Calculated properties

compound; symmetry; case; functional; remark; result
Zn3In2Ge3N8; Pm; neutral N monovacancy (site 2 of 8), calculated in a cell of 32 atoms; DD-r2SCANH; doubtful; "theoretical widest gap near the Fermi level 0.736 eV; net spin moment of the cell 0.002 μB; largest spin moment on one atom 0.002 μB"
Cd4SSe3; Amm2; neutral Cd monovacancy (next to 4 Se), 32-atom supercell, referenced to the pure elements; MACE-MPA-0 (machine-learned potential); -; defect formation energy 2.15 eV
ZnAlAsS; R3m; (11-20) surface, 5.9 Å film; DFT-HSE06; -; ionization energy 6.04 eV
TiMoC; I41md; -; PET-OMat-S (machine-learned potential); -; "elastic constant C44 50.51 GPa; Poisson's ratio (Hill average) 0.377; longitudinal speed of sound in a polycrystal 6.344 km/s; transverse speed of sound in a polycrystal 2.816 km/s; elastic Debye temperature 403.1 K"